Simulation summary

Sn2SSe3 (space group P-3m1) by LDA => theoretical smallest direct gap 0.859 eV
GeS, nanosheet, +1.2% uniaxial strain in its plane, at right angles to a shortest lattice vector by PBEsol => unit-cell parameter a 3.711 Å, average nearest-neighbor distance ⟨dNN⟩ 2.377 Å, thickness t measured between outermost atomic centres 2.436 Å, minimum first-shell distance around S 2.377 Å, longest S bond length in the first coordination shell 2.494 Å, in-plane transverse strain -0.633 %
Mg6S3SeTe2 (space group P31m) by LDA => theoretical electronic band gap 1.90 eV
Ag2Cu2Al (space group Immm), +2.4% biaxial strain in the (100) plane by EAM (force field) => average volume per atom 15.6 Å^3/atom
AlCInO (space group R3m), at 20 GPa by rev-vdW-DF2 => average volume per atom 12.6 Å^3/atom
GePt4Si (space group P-6m2) by PBEsol => density of electronic states g(E) within roughly 0.2 eV on either side of the Fermi level 0.454 states/eV per atom
Cl9In5 (space group R-3c), at 6 GPa by PBEsol => electron effective mass m* 0.46 m₀
CN3Nb2Ta2 (space group P4/mmm), at 4 GPa by PBEsol => density of electronic states g(E) within roughly 0.2 eV on either side of the Fermi level 0.456 states/eV per atom